Calculated properties

formula	space group	method	result
orthorhombic YVB4	No. 55	r2SCAN	interband contribution to ε_2 at 3 eV 12; interband contribution to ε_2 at 5 eV 10
Ag4AuZn10	C2/m	r2SCAN	interband contribution to ε_2 at 3 eV 10; interband contribution to ε_2 at 5 eV 3.1
tetragonal Hf3Co2Ir	No. 123	r2SCAN	interband contribution to ε_2 at 3 eV 16; interband contribution to ε_2 at 5 eV 13
beta-Nb2C	P-31m	r2SCAN	interband contribution to ε_2 at 3 eV 16; interband contribution to ε_2 at 5 eV 11
Y3Ga3Si2	Cmcm	r2SCAN	interband contribution to ε_2 at 0.5 eV 56; interband contribution to ε_2 at 0.75 eV 41; interband contribution to ε_2 at 1 eV 27; interband contribution to ε_2 at 1.25 eV 21; interband contribution to ε_2 at 1.5 eV 20; interband contribution to ε_2 at 2 eV 20
tetragonal SrIn5Al	No. 123	r2SCAN	interband contribution to ε_2 at 3 eV 10; interband contribution to ε_2 at 5 eV 3.1
orthorhombic Zr4O	No. 64	r2SCAN	interband contribution to ε_2 at 3 eV 13; interband contribution to ε_2 at 5 eV 8.4
BaAg3In3	Pmmn	r2SCAN	interband contribution to ε_2 at 3 eV 10; interband contribution to ε_2 at 5 eV 3.7
trigonal Cs3AgPb2Br9	No. 164	r2SCAN+rVV10	interband contribution to ε_2 at 3 eV 1.2; interband contribution to ε_2 at 5 eV 2.2
CrB-type ThRh	-	r2SCAN	interband contribution to ε_2 at 3 eV 16; interband contribution to ε_2 at 5 eV 13
rhombohedral BaNi4Sb2	No. 166	r2SCAN	interband contribution to ε_2 at 3 eV 7.1; interband contribution to ε_2 at 5 eV 7.2
trigonal ScZr2Ru3	No. 164	r2SCAN	interband contribution to ε_2 at 3 eV 19; interband contribution to ε_2 at 5 eV 13
CaIrZnSi2	I-4m2	r2SCAN	interband contribution to ε_2 at 3 eV 12; interband contribution to ε_2 at 5 eV 7.2
BaLaGa4	Immm	r2SCAN	interband contribution to ε_2 at 3 eV 11; interband contribution to ε_2 at 5 eV 6.9
tetragonal HoRh2B2C	No. 139	r2SCAN	interband contribution to ε_2 at 0.5 eV 21; interband contribution to ε_2 at 0.75 eV 24; interband contribution to ε_2 at 1 eV 27; interband contribution to ε_2 at 1.25 eV 22; interband contribution to ε_2 at 1.5 eV 19; interband contribution to ε_2 at 2 eV 18
Y5AlSe4	I4/m	r2SCAN	interband contribution to ε_2 at 0.5 eV 33; interband contribution to ε_2 at 0.75 eV 12; interband contribution to ε_2 at 1 eV 9.6; interband contribution to ε_2 at 1.25 eV 11; interband contribution to ε_2 at 1.5 eV 11; interband contribution to ε_2 at 2 eV 8.2
tetragonal Ba2LaPt4Sn3	No. 115	r2SCAN	interband contribution to ε_2 at 3 eV 9.4; interband contribution to ε_2 at 5 eV 7.3
rhombohedral BaMg2Au2Ga2	No. 166	r2SCAN	interband contribution to ε_2 at 3 eV 9.3; interband contribution to ε_2 at 5 eV 5.9
tetragonal Rh2CoAl	No. 123	r2SCAN	interband contribution to ε_2 at 0.5 eV 30; interband contribution to ε_2 at 0.75 eV 30; interband contribution to ε_2 at 1 eV 34; interband contribution to ε_2 at 1.25 eV 29; interband contribution to ε_2 at 1.5 eV 25; interband contribution to ε_2 at 2 eV 23
Ta4NbB6	Cmmm	r2SCAN	interband contribution to ε_2 at 0.5 eV 69; interband contribution to ε_2 at 0.75 eV 49; interband contribution to ε_2 at 1 eV 34; interband contribution to ε_2 at 1.25 eV 28; interband contribution to ε_2 at 1.5 eV 24; interband contribution to ε_2 at 2 eV 20
monoclinic Tl5SbSe6	No. 12	r2SCAN+rVV10	interband contribution to ε_2 at 3 eV 16; interband contribution to ε_2 at 5 eV 6.1
orthorhombic Ti2V3B6	No. 65	r2SCAN	interband contribution to ε_2 at 3 eV 17; interband contribution to ε_2 at 5 eV 11
tetragonal Hf4AlP	No. 124	r2SCAN	interband contribution to ε_2 at 3 eV 13; interband contribution to ε_2 at 5 eV 8.7
monoclinic Hf2Te3	No. 11	r2SCAN+rVV10	interband contribution to ε_2 at 3 eV 11; interband contribution to ε_2 at 5 eV 8.4
orthorhombic MgPt2Si	No. 63	r2SCAN	interband contribution to ε_2 at 3 eV 13; interband contribution to ε_2 at 5 eV 7.6
MgHfAu2	P4/mmm	r2SCAN	interband contribution to ε_2 at 3 eV 7.5; interband contribution to ε_2 at 5 eV 8.1
rhombohedral La6CoRh2Ir	No. 146	r2SCAN	interband contribution to ε_2 at 0.5 eV 48; interband contribution to ε_2 at 0.75 eV 35; interband contribution to ε_2 at 1 eV 32; interband contribution to ε_2 at 1.25 eV 28; interband contribution to ε_2 at 1.5 eV 27; interband contribution to ε_2 at 2 eV 18
tetragonal Ti4NiRu	No. 123	r2SCAN	interband contribution to ε_2 at 0.5 eV 78; interband contribution to ε_2 at 0.75 eV 47; interband contribution to ε_2 at 1 eV 30; interband contribution to ε_2 at 1.25 eV 30; interband contribution to ε_2 at 1.5 eV 28; interband contribution to ε_2 at 2 eV 28
tetragonal WRh5Pt2	No. 139	r2SCAN	interband contribution to ε_2 at 0.5 eV 170; interband contribution to ε_2 at 0.75 eV 125; interband contribution to ε_2 at 1 eV 83; interband contribution to ε_2 at 1.25 eV 70; interband contribution to ε_2 at 1.5 eV 61; interband contribution to ε_2 at 2 eV 38
tetragonal HfTiAuIn	No. 99	r2SCAN	interband contribution to ε_2 at 3 eV 11; interband contribution to ε_2 at 5 eV 11
Zr2TiNbN	P4/mmm	r2SCAN	interband contribution to ε_2 at 3 eV 16; interband contribution to ε_2 at 5 eV 8.9
orthorhombic LaRh3Sb	No. 74	r2SCAN	interband contribution to ε_2 at 0.5 eV 65; interband contribution to ε_2 at 0.75 eV 50; interband contribution to ε_2 at 1 eV 48; interband contribution to ε_2 at 1.25 eV 32; interband contribution to ε_2 at 1.5 eV 30; interband contribution to ε_2 at 2 eV 22